DFT results

BaSnF4 (P4/nmm), sheet, 2 layers; PBEsol+D3(BJ); energy of cleavage 0.55 J/m2
beta-InSe, free-standing 2D crystal, layer count 1; PET-OMat-S+D3(BJ) (machine-learned potential); energy of cleavage 0.31 J/m2